Computed values

Task: estimate the G0W0@ωB97X-D3(BJ)//ωB97X-D3(BJ) result for gaseous WPhCl5 (name: pentachloro(phenyl)tungsten) (remark: not checked against measurements).
Answer: ionization energy of occupied level 25, counted from the highest, degenerate levels grouped 25.7 eV and ionization energy of occupied level 26, counted from the highest, degenerate levels grouped 26.5 eV